fully quasi-harmonic phonons in HSE06 (with r2SCAN's k-mesh correction) predicts that AlGaN₂ (#156) has an average linear thermal expansion coefficient at 300 K (HSE06, full QHA) of 3.3 ppm/°C.
fully quasi-harmonic phonons in HSE06 (with r2SCAN's k-mesh correction) gives CaDyScSe₄ (#10) an average linear thermal expansion coefficient at 300 K (HSE06, full QHA) of 11.6 ppm/°C.